DFT results

1. MgRhCuSn (space group F-43m): r²SCAN mass density 8.187 g/cm^3, mean distance to the closest neighbouring atom 2.732 Å, lattice parameter along the a axis 6.309 Å, average of the 8 shortest interatomic distances from the Rh site 2.732 Å
2. PbZn3Se3Te (space group Pmm2): HSE mass density 5.643 g/cm^3, mean distance to the closest neighbouring atom 2.578 Å, lattice parameter along the a axis 4.233 Å, b 4.240 Å, length of lattice vector c 12.59 Å, average of the 4 shortest interatomic distances from the Pb site 2.941 Å
3. VW (space group P-3m1), 3 + 3 superlattice: r²SCAN mass density 13.38 g/cm^3, mean distance to the closest neighbouring atom 2.593 Å, lattice parameter along the a axis 4.381 Å, length of lattice vector c 5.257 Å, mean interatomic distance between tungsten and its 8 nearest neighbouring atoms 2.669 Å, mean interatomic distance between vanadium and its 8 nearest neighbouring atoms 2.660 Å
4. InAl3P3As (space group P3m1): r²SCAN mass density 3.375 g/cm^3, mean distance to the closest neighbouring atom 2.407 Å, lattice parameter along the a axis 3.973 Å, length of lattice vector c 13.09 Å, average of the 4 shortest interatomic distances from the In site 2.511 Å